Computed values

gaseous Hf2(C6H15NSi)2(NMe2)4 in the saturated vapor over solid Hf2(C6H15NSi)2(NMe2)4 (C6H15NSi has SMILES CC(C)(C)[Si](C)(C)[N-2]), molecular crystal, space group P21/c, 2 formula units per primitive cell | rev-vdW-DF2 (remark: this method missed its lab check on differences between like compounds; melting and decomposition are ignored; this method overstates metal-organics' vapor pressures, on average over tenfold; this functional's sublimation energies depend on the pseudopotentials) | mole fraction (at the temperature where the vapor pressure is 1 Torr): 1
amorphous In-Zn oxide (In:Zn = 5:1), O atom (of a hydroxyl; neighbours In at 2.10 Å (which has 4 O), In at 2.29 Å (6 O), In at 2.38 Å (6 O); H at 1.002 Å; 1.0 Å from the defect) at interstitial H (charge +1; as a hydroxyl; nearest metals In at 2.5 Å, In at 2.7 Å, In at 2.8 Å, In at 2.8 Å and In at 2.9 Å), 1 eV broadening, energy scale calibrated to ZnO's measured peak | r2SCAN with half a core hole (remark: such values missed their lab check; a learned potential made the glass) | onset of the O K-edge absorption (where the cross-section reaches 0.25 Mb): 533.05 eV | centroid of the O K-edge absorption (over 528 to 548 eV): 539.76 eV | peak energy of the O K-edge absorption (1st of 2 peaks): 534.7 eV | peak energy of the O K-edge absorption (2nd of 2 peaks): 539.6 eV
the reaction MoCl5(g) + 9/2 SiH4(g) → MoSi2(s) + 5/2 SiCl2(g) + 9 H2(g) | optB88-vdW//rev-vdW-DF2 (remark: this method missed its lab check, putting depositions too far uphill) | electronic reaction energy: -0.98 eV | reaction free energy with each gas at 1 bar (200 °C): -4.67 eV | reaction free energy with each gas at 1 bar (300 °C): -5.36 eV | reaction free energy with each gas at 1 bar (400 °C): -6.06 eV
atomic F adsorbate on Si-terminated PtSi(011), indexed with b < a < c, with a preadsorbed Si density of 10.1 per nm², 1.58 nm² cell | rev-vdW-DF2 (remark: this method missed its lab check on clean surfaces) | adsorption energy (negative if bound): -5.56 eV | change in adsorption energy from the clean surface (positive if weaker): 0.13 eV